First-principles data

Calculations on a 5-atom Ni cluster on bare TaC(100) (lowest heaped or upright form) with r2SCAN+rVV10 yield a minimum Ni–Ni distance within the cluster of 2.35 Å, a nearest-neighbour distance to surface C of 1.83 Å, a net Bader charge of the cluster of -0.45 e, a sum of the Hirshfeld spin moments of the cluster atoms of 1.3 Bohr magnetons and an adhesion energy from a single-point free-cluster reference at the supported geometry (positive if bound) of 10.49 eV.